Calculated properties

* Hf5ZrVN7 (space group R3m): r²SCAN (remark: not the ground state; doubtful: it includes the strain energy of another functional's geometry) enthalpy of formation -1.85 eV per atom
* CaIn2PbBr6 (space group R3): TPSS enthalpy of formation -1.22 eV per atom
* TaVCo (space group P4/nbm): r²SCAN enthalpy of formation -0.07 eV per atom
* trigonal bismuth trifluoride: LDA (remark: doubtful: it includes the strain energy of another functional's geometry) enthalpy of formation -2.49 eV per atom; vs experimental value: BiF3 (phase not stated): formation enthalpy = -910.8 kJ/mol (298 K)
* Fe4CoPt2Ni (space group P4mm): MACE-MPA-0 (machine-learned potential) enthalpy of formation -0.10 eV per atom
* Pd3Au2In2Sn (space group R3m): r²SCAN (remark: doubtful: it includes the strain energy of another functional's geometry) enthalpy of formation -0.29 eV per atom
* K4IBrCl2F4 (space group Amm2): AM05 (remark: doubtful: it includes the strain energy of another functional's geometry) enthalpy of formation -1.81 eV per atom
* SrPtAs (space group I41md): r²SCAN+rVV10+SOC (remark: doubtful: it includes the strain energy of another functional's geometry) enthalpy of formation -1.12 eV per atom
* Ag4Zn3 (space group P6/mmm): HSE06 enthalpy of formation 0.00 eV per atom
* AgZnInTe3 (space group Cm): vdW-DF3-opt1 (remark: doubtful: it includes the strain energy of another functional's geometry) enthalpy of formation -0.27 eV per atom
* MgSn5 (space group P-62m): PBEsol enthalpy of formation -0.05 eV per atom
* BaPt2GeBi (space group P21/m): PBEsol enthalpy of formation -0.70 eV per atom
* InGaAlP3 (space group Cc): r²SCAN enthalpy of formation -0.54 eV per atom
* NbW4Si10 (space group I4/mmm): LAK (remark: doubtful: it includes the strain energy of another functional's geometry) enthalpy of formation -0.24 eV per atom
* Mg5STeSe3 (space group Cm): PET-MAD-S 1.6 (machine-learned potential) enthalpy of formation -1.42 eV per atom
* Sn2PtS6 (space group R-3), two-dimensional (2D) nanosheet, 1L: r²SCAN+D3(BJ) enthalpy of formation -0.52 eV per atom
* triuranium octaoxide (space group Cmmm): r²SCAN enthalpy of formation -3.43 eV per atom; vs experimental value: U3O8 (orthorhombic, Amm2): formation enthalpy = -3574.8 kJ/mol (298 K)
* TaPt (space group Cmcm): PET-MAD-S 1.6 (machine-learned potential) enthalpy of formation -0.68 eV per atom
* L12 NbRh3: mBEEF (remark: doubtful: it includes the strain energy of another functional's geometry) enthalpy of formation -0.61 eV per atom
* Mg2Cd4Se2S3Te (space group Cm): r²SCAN enthalpy of formation -0.96 eV per atom
* Sn7GeTe8 (space group Cm): LDA (remark: doubtful: it includes the strain energy of another functional's geometry) enthalpy of formation -0.23 eV per atom
* W4MoC5 (space group P-6m2): optB88-vdW enthalpy of formation -0.25 eV per atom
* ZnCd4Se2S3 (space group C2): PET-MAD-S 1.6 (machine-learned potential) enthalpy of formation -0.83 eV per atom
* Y6Bi5Te (space group C2/m): HSE06 (remark: doubtful: it includes the strain energy of another functional's geometry) enthalpy of formation -1.24 eV per atom
* HfZrNi2Ge2 (space group Pmn21): r²SCAN enthalpy of formation -0.81 eV per atom
* In5P2Sb3 (space group Imm2): SCAN+rVV10 (remark: doubtful: it includes the strain energy of another functional's geometry) enthalpy of formation -0.18 eV per atom
* BaPbTaNbO6 (space group I4/mmm): PBEsol enthalpy of formation -2.57 eV per atom
* BaPtGaPbGe (space group Aem2): PET-OMAD-S (machine-learned potential) enthalpy of formation -0.58 eV per atom
* Fe3Pt2Ni (space group P4/mmm): r²SCAN enthalpy of formation -0.23 eV per atom
* NbW3S8 (space group Pm), two-dimensional (2D) nanosheet, 1L: r²SCAN+D3(BJ) enthalpy of formation -0.98 eV per atom
* Pt7Ag5 (space group C2/m): LDA (remark: doubtful: it includes the strain energy of another functional's geometry) enthalpy of formation 0.01 eV per atom
* Hf2PtS2Te3Se (space group Cm): r²SCAN+D3(BJ) enthalpy of formation -0.96 eV per atom